First-principles data

Within DD-PBE0 on HSE06 geometries, Ni_{i}-S_{Si} in elemental silicon (Si) (charge +1, spin 1/2, about C1 symmetry, nucleus: S with 1 Ni at 2.22 Å and 3 Si at 2.29 to 2.49 Å, part of the defect, 2.22 Å from the atom with the most spin) is found to have a ³³S quadrupolar coupling constant C_Q of 19.2 MHz and a net unpaired spin inside the atomic Voronoi polyhedron of 0.064 electrons.